DFT results

r2SCAN+rVV10 run on Na3TlPa2Te6 (C2/m) finished: hull distance = 46 meV atom⁻¹, cohesion energy = 3.89 eV/atom, theoretical density = 6.22 g/cm^3, SOC-corrected formation energy = -0.996 eV/atom
r2SCAN+rVV10 run on Rb3HoTm2S6 (C2/m) finished: E_form = -2.18 eV/atom